sodium tetrahydroxocuprate (P2_1/c, monoclinic)
functional: hybrid DFT (HSE06)
calculated E_gap: 4.2 eV

RbTl4F5 (I-4, tetragonal)
functional: PBE0
calculated E_gap: 4.9 eV

Sr4Fe2O7 (C2/m, monoclinic)
functional: r2SCAN+U
calculated E_gap: 2.2 eV

half-Heusler TiPtGe (F-43m)
functional: hybrid DFT (HSE06)
calculated E_gap: 1.6 eV